a-In–Ga–Zn–O with cation ratio In:Ga:Zn = 2:3:1, Ga atom (bonded to 4 O; 3.70 Å from the defect) at interstitial H (charge +1; as a hydroxyl; nearest metals Ga at 2.5 Å, In at 2.7 Å, In at 2.9 Å, Zn at 3.1 Å and Ga at 3.1 Å)
functional: HSE06 on r²SCAN geometries
remark: such values missed their lab check; a learned potential made the glass
quadrupole coupling C_Q of ⁷¹Ga: -14.2 MHz

amorphous Ga-Zn-O with Ga:Zn = 1:1, Ga atom (bonded to 4 O; 3.17 Å from the defect) at interstitial H (charge +1; as a hydroxyl; nearest metals Zn at 2.2 Å, Zn at 2.5 Å, Ga at 2.7 Å, Zn at 2.7 Å and Ga at 2.8 Å)
functional: HSE06 on r²SCAN geometries
remark: such values missed their lab check; a learned potential made the glass; includes a lasting rearrangement of the glass
quadrupole coupling C_Q of ⁷¹Ga: -27.8 MHz

a-In–Ga–Zn–O with cation ratio In:Ga:Zn = 1:4:1, Ga atom (bonded to 4 O at 1.84 to 1.92 Å), defect-free quenched configuration #5
functional: DFT-r2SCAN
remark: such values missed their lab check; a learned potential made the glass
quadrupole coupling C_Q of ⁷¹Ga: 23.1 MHz
field-gradient asymmetry η: 0.53

amorphous In-Ga-Zn oxide (In:Ga:Zn = 4:1:1), Ga atom (bonded to 4 O; 3.92 Å from the defect) at interstitial H (charge -1; as H on metal; nearest metals Zn at 1.8 Å, In at 1.8 Å, Zn at 3.2 Å, Ga at 3.4 Å and Ga at 3.7 Å)
functional: HSE06 on r²SCAN geometries
remark: such values missed their lab check; a learned potential made the glass; usually not the lowest form at this charge; includes a lasting rearrangement of the glass
quadrupole coupling C_Q of ⁷¹Ga: 23.2 MHz

amorphous Ga-Zn-O with Ga:Zn = 5:1, Ga atom (neighbours O at 1.87, 1.94, 1.95 and 1.97 Å; H at 1.74 Å; nearest metal Ga at 2.94 Å; 1.74 Å from the defect) at an O vacancy holding one H (charge +1; as H on metal; the missing O was bonded to 3 Ga; nearest metals Ga at 1.8 Å, Ga at 1.8 Å, Ga at 2.0 Å, Zn at 2.9 Å and Ga at 3.0 Å)
functional: HSE06 on r²SCAN geometries
remark: such values missed their lab check; a learned potential made the glass
quadrupole coupling C_Q of ⁷¹Ga: 22.1 MHz
field-gradient asymmetry η: 0.41

amorphous In-Ga-O with In:Ga = 1:5, Ga atom (bonded to 4 O; 3.12 Å from the defect) at interstitial H (charge -1; as H on metal; nearest metals Ga at 1.6 Å, Ga at 2.1 Å, In at 2.9 Å, Ga at 3.0 Å and Ga at 3.0 Å)
functional: HSE06 on r²SCAN geometries
remark: such values missed their lab check; a learned potential made the glass; usually not the lowest form at this charge
quadrupole coupling C_Q of ⁷¹Ga: 14.7 MHz

low-density a-InGaZnO4 (ρ = 4.75 g/cm³), Ga atom (neighbours O at 1.86, 1.89 and 1.90 Å; H at 1.57 Å; nearest metal In at 3.00 Å; 1.57 Å from the defect) at an O vacancy holding one H (charge -1; as H on metal; the missing O was bonded to 2 In, 1 Ga and 1 Zn; nearest metals In at 1.7 Å, Ga at 2.0 Å, In at 2.4 Å, Zn at 2.7 Å and Zn at 3.4 Å)
functional: DFT-r2SCAN
remark: such values missed their lab check; a learned potential made the glass; it may ionize in a larger cell; metals trap two of the electrons, and in HSE06 such forms are almost never as stable as charge +1
quadrupole coupling C_Q of ⁷¹Ga: -16.1 MHz
field-gradient asymmetry η: 0.59

amorphous Ga-Zn-O with Ga:Zn = 2:1, Ga atom (bonded to 4 O; 3.91 Å from the defect) at interstitial H (charge -1; as a hydroxyl; nearest metals Ga at 2.4 Å, Zn at 2.4 Å, Zn at 2.5 Å, Ga at 3.0 Å and Ga at 3.4 Å)
functional: LAK on r²SCAN geometries
remark: such values missed their lab check; a learned potential made the glass; metals trap two of the electrons; includes a lasting rearrangement of the glass
quadrupole coupling C_Q of ⁷¹Ga: -13.4 MHz